Computed values

Calculations on V_O + S near the interface of a-Al2O3 on a-InGaZn4O7 (in the amorphous Al2O3, 0.1 Å away from interface 1) with TASK (remark: one site in one model; one charge is only metastable; the glass itself may hold the carrier; the defect moves or rebonds away from this site; its depth differs with its charge; the same calculation in HSE06 missed its lab check) yield a transition level above valence band of amorphous InGaZn4O7 (+4/+3) of -0.11 eV, a transition level above valence band of amorphous InGaZn4O7 (+4/+2) of -0.35 eV and a transition level above valence band of amorphous InGaZn4O7 (+3/+2) of -0.60 eV.
Calculations on near-interface oxygen vacancy in a-HfO2/a-InGaZn4O7 (z = 6.6 Å into a-InGaZn4O7 (z = 0 at interface 2), bonding neighbors: 1 Ga, 1 In, 2 Zn) with TASK (remark: one site in one model; the glass itself may hold the carrier; a lower structure may be missing; the same calculation in HSE06 missed its lab check) yield a transition level above valence band of amorphous InGaZn4O7 (+2/0) of 1.67 eV.